First-principles data

NaGaAs (C2/m, #12), under biaxial strain of -1% in the (001) plane; B3LYP; E(ε) − E(0) 1.081 meV per atom; direction-averaged in-plane stress σ_ip (positive for tension) -0.725 GPa